Calculated properties

When the vacancy-phosphorus pair (V_Si–P_Si) in 4H-CSi (on the hexagonal site of Si and the quasi-cubic site of Si, net spin 2 μB at charge +1 and 3 μB at charge 0, in a metastable form at charge +1) is calculated with r²SCAN (remark: the same atoms are lower as another defect; may be a broken-symmetry spin state; the spin is unsure; such values missed their lab check), the E_rel (q = +1, from the q = 0 geometry) is 0.24 eV, the dimensionless Huang–Rhys coupling constant S for the defect relaxing in charge state +1 from its charge 0 geometry is 3.5, the ħΩ (charge +1, +1/0 configuration coordinate) is 54 meV, the E_rel (q = 0, from the q = +1 geometry) is 0.23 eV, the dimensionless Huang–Rhys coupling constant S for the defect relaxing in charge state 0 from its charge +1 geometry is 3.5 and the ħΩ (charge 0, +1/0 configuration coordinate) is 53 meV.
When the hydrogen-magnesium pair (H_i–Mg_Al) in alpha-Al2O3 (net spin 0 μB at charge 0 and 1 μB at charge -1, in a metastable form at charge 0) is calculated with HSE06 (remark: one charge is never the lowest (negative U); from an extrapolated curve; such values missed their lab check), the E_rel (q = -1, from the q = 0 geometry) is 4.38 eV.
When the sulfur-calcium pair (S_N–Ca_Ga) in wurtzite GaN (net spin 1 μB at charge +1 and 0 μB at charge 0) is calculated with HISS (remark: such values missed their lab check), the E_rel (q = +1, from the q = 0 geometry) is 0.68 eV, the dimensionless Huang–Rhys coupling constant S for the defect relaxing in charge state +1 from its charge 0 geometry is 18, the ħΩ (charge +1, +1/0 configuration coordinate) is 33 meV, the E_rel (q = 0, from the q = +1 geometry) is 0.75 eV, the dimensionless Huang–Rhys coupling constant S for the defect relaxing in charge state 0 from its charge +1 geometry is 18 and the ħΩ (charge 0, +1/0 configuration coordinate) is 37 meV.
We ran HISS on the nickel-bismuth pair (Ni_i–Bi_Si) in diamond cubic Si (net spin 0 μB at charge +1 and 1 μB at charge 0) (remark: the pair isn't bound at some charges; depends on the cell's size; such values missed their lab check) and found that its E_rel (q = +1, from the q = 0 geometry) is 0.02 eV, its dimensionless Huang–Rhys coupling constant S for the defect relaxing in charge state +1 from its charge 0 geometry is 0.72, its ħΩ (charge +1, +1/0 configuration coordinate) is 29 meV, its E_rel (q = 0, from the q = +1 geometry) is 0.02 eV, its dimensionless Huang–Rhys coupling constant S for the defect relaxing in charge state 0 from its charge +1 geometry is 0.67 and its ħΩ (charge 0, +1/0 configuration coordinate) is 26 meV.
We ran HSE06 on the vacancy-scandium pair (V_Al–Sc_Al) in wurtzite AlN in P6_3mc (net spin 2 μB at charge -1 and 1 μB at charge -2) (remark: such values missed their lab check) and found that its E_rel (q = -1, from the q = -2 geometry) is 0.71 eV, its dimensionless Huang–Rhys coupling constant S for the defect relaxing in charge state -1 from its charge -2 geometry is 12, its ħΩ (charge -1, -1/-2 configuration coordinate) is 51 meV, its E_rel (q = -2, from the q = -1 geometry) is 0.72 eV, its dimensionless Huang–Rhys coupling constant S for the defect relaxing in charge state -2 from its charge -1 geometry is 11 and its ħΩ (charge -2, -1/-2 configuration coordinate) is 54 meV.
We ran HSE06 on Ir on Sn's site in rutile SnO2 in P42/mnm (net spin 1 μB at charge +2 and 2 μB at charge +1) (remark: such values missed their lab check) and found that its E_rel (q = +2, from the q = +1 geometry) is 0.69 eV, its dimensionless Huang–Rhys coupling constant S for the defect relaxing in charge state +2 from its charge +1 geometry is 14, its ħΩ (charge +2, +2/+1 configuration coordinate) is 40 meV, its E_rel (q = +1, from the q = +2 geometry) is 0.74 eV, its dimensionless Huang–Rhys coupling constant S for the defect relaxing in charge state +1 from its charge +2 geometry is 14 and its ħΩ (charge +1, +2/+1 configuration coordinate) is 43 meV.
We ran HISS on a substitutional silver impurity (Ag_C) in C in Fd-3m (net spin 2 μB at charge +1 and 3 μB at charge 0) (remark: the spin is unsure; such values missed their lab check) and found that its E_rel (q = +1, from the q = 0 geometry) is 0.18 eV, its dimensionless Huang–Rhys coupling constant S for the defect relaxing in charge state +1 from its charge 0 geometry is 4.9, its ħΩ (charge +1, +1/0 configuration coordinate) is 36 meV, its E_rel (q = 0, from the q = +1 geometry) is 0.16 eV, its dimensionless Huang–Rhys coupling constant S for the defect relaxing in charge state 0 from its charge +1 geometry is 4.8 and its ħΩ (charge 0, +1/0 configuration coordinate) is 33 meV.
We ran DD-r2SCAN on a vanadium substitutional on titanium in anatase (O2Ti) (net spin 0 μB at charge +1 and 1 μB at charge 0) (remark: such values missed their lab check) and found that its E_rel (q = +1, from the q = 0 geometry) is 0.92 eV, its dimensionless Huang–Rhys coupling constant S for the defect relaxing in charge state +1 from its charge 0 geometry is 18, its ħΩ (charge +1, +1/0 configuration coordinate) is 44 meV, its E_rel (q = 0, from the q = +1 geometry) is 1.12 eV, its dimensionless Huang–Rhys coupling constant S for the defect relaxing in charge state 0 from its charge +1 geometry is 22 and its ħΩ (charge 0, +1/0 configuration coordinate) is 44 meV.